Computed values

## In3ClBr2 [P-6m2]
DFT (LDA) results
remark: doubtful
conduction-band effective mass: 0.38 m0

## SnZnO2 [P4mm]
PBE+D3(BJ) results
remark: doubtful
conduction-band effective mass: 0.32 m0

## SrPbZr2O6 [Pmm2], +1.6% biaxial strain in the (010) plane
DFT-PBE results
remark: doubtful
conduction-band effective mass: 1.30 m0

## Al3Ga3InSb7 [Cm]
rSCAN results
remark: doubtful
conduction-band effective mass: 0.18 m0

## Zn2SnGeO6 [R3]
DFT-PBE results
conduction-band effective mass: 0.19 m0

## ordered Na0.5Li0.5AsSe2 [Cm]
mBJ results
conduction-band effective mass: 0.13 m0

## PbCu2O2 [C2/c], +3.38% shear strain between [001] and [010]
DFT-r2SCAN results
conduction-band effective mass: 0.42 m0

## Mo2S2SeTe [P3m1], +1% biaxial strain in the (0001) plane
r2SCAN+rVV10 results
remark: doubtful: the gap is so narrow that the bands may be inverted
conduction-band effective mass: 0.64 m0

## ordered Mg0.5Cd0.25Zn0.25Se [P4mm]
RPBE results
remark: doubtful
conduction-band effective mass: 0.24 m0

## Al2ZnO4 spinel [Fd-3m]
DFT (LDA) results
conduction-band effective mass: 0.35 m0

## ordered Hf0.5Ti0.5NF [P-4m2]
DFT-PBEsol results
remark: doubtful
conduction-band effective mass: 2.88 m0

## Y2GeHfO7 [Cm]
DFT-PBE results
conduction-band effective mass: 0.49 m0